Simulation summary

ZrS3 [P21/m, monoclinic], Zr-site In (InZr), substitution level 1/8 by LDA (remark: doubtful: it includes the strain energy of another functional's geometry) -> substitution energy 5.27 eV
Zn2SnSiP4 [I-4, tetragonal], Si-site Pb (PbSi), substitution level 1/5 by r²SCAN -> substitution energy 1.40 eV
RbSO4F [P-1, triclinic], O-site P (PO) (site 4 of 4), substitution level 1/16 by r2SCAN+rVV10 (remark: doubtful: it includes the strain energy of another functional's geometry) -> substitution energy -0.21 eV
TaRhNiZn [I-4m2, tetragonal], Ta-site Ti (TiTa), substitution level 1/8 by r²SCAN -> substitution energy -0.84 eV
Bi3TeSe3 [P21/m, monoclinic], Bi-site Mo (MoBi) (next to 4 Se and 2 Te), substitution level 1/12 by LDA (remark: doubtful: it includes the strain energy of another functional's geometry) -> substitution energy 2.39 eV
AgSbTe2 [I41/amd, tetragonal], Sb-site Pb (PbSb), substitution level 1/8 by HSE (remark: doubtful) -> substitution energy -0.46 eV
SnSiTe3 [P-1, triclinic], Te-site As (AsTe) (site 2 of 3), substitution level 1/18 by r²SCAN (remark: doubtful) -> substitution energy 1.00 eV
Zr2Rh2Ag [P4/mbm], Hf substituting for Zr, 1 in 12 by GGA-PBEsol -> substitution energy -0.04 eV